CdHfS3(0001) surface (R-3) / r2SCAN / specific surface energy: 0.17 J m-2
LiAuGe2Cl6(1-11) surface (P1) / r2SCAN / specific surface energy: 0.07 J m-2
Sb3Te2(0001) surface (R-3m) / r2SCAN+rVV10 / specific surface energy: 0.27 J m-2
HgZnAs4(112) surface (P4_1) / r2SCAN+rVV10 (remark: may be polar) / specific surface energy: 0.62 J m-2
Ti4C3S(0001) surface (P6_3/mmc) / r2SCAN / specific surface energy: 1.50 J m-2
HfZrCu(101) surface (Fmmm) / r2SCAN / specific surface energy: 1.86 J m-2
MgGa2GeN4(102) surface (I-4) / r2SCAN / specific surface energy: 1.97 J m-2
WOF4 (tungsten oxytetrafluoride) (I4), (100) surface / r2SCAN+rVV10 / specific surface energy: 0.17 J m-2